{"formula": "Pd5Ge", "sg": "C2/m, No. 12", "xc": "PBEsol", "energy of formation [eV/atom]": -0.30}
{"formula": "Rb3Cr3Se2S4", "sg": "P1, No. 1", "xc": "r2SCAN", "energy of formation [eV/atom]": -1.17}
{"formula": "ordered YTlTe0.5S1.5", "sg": "Cm, No. 8", "xc": "PBEsol", "energy of formation [eV/atom]": -1.38}
{"formula": "ZnCu6Si", "sg": "P-6m2, No. 187", "xc": "PET-MAD-S 1.6 (machine-learned potential)", "energy of formation [eV/atom]": -0.09}
{"formula": "SrCaOTe", "sg": "P63mc, No. 186", "xc": "HSE06", "energy of formation [eV/atom]": -2.12}
{"formula": "Pd3AlGa2O6", "sg": "C2/m, No. 12", "xc": "optB88-vdW", "energy of formation [eV/atom]": -1.70}
{"formula": "ordered PbS0.25Se0.5Te0.25", "sg": "P4/mmm, No. 123", "xc": "revTPSS", "energy of formation [eV/atom]": -0.50}
{"formula": "SiC", "sg": "P42/mnm, No. 136", "xc": "RPA@r2SCAN", "energy of formation [eV/atom]": -0.25, "experiment": "SiC (phase not stated): formation enthalpy = -15 kcal/mol, or -0.325 eV/atom (298 K)"}